Simulation summary

amorphous HfO2 surface bearing 6.7 OH groups per nm², reaction O-[C3H9Si]* + Hf(OtBu)4 → O-Hf(OtBu)3* + [C3H9Si]OtBu (Hf(OtBu)4 = tetrakis(tert-butoxo)hafnium) at a full inhibitor layer of (dimethylamino)trimethylsilane (bound by SiMe3(NMe2) + H* → SiC3H9* + C2H7N; 2.5 per nm²), 1.19 nm² cell by optB88-vdW//r²SCAN+rVV10 (remark: not checked against measurements; one patch of a glass that a learned potential made) → transition-state energy (relative to the separated reactants) 0.65 eV, reaction energy (from the separated reactants to the adsorbed products) -0.87 eV, reaction energy (from the separated reactants to the separated products) -0.59 eV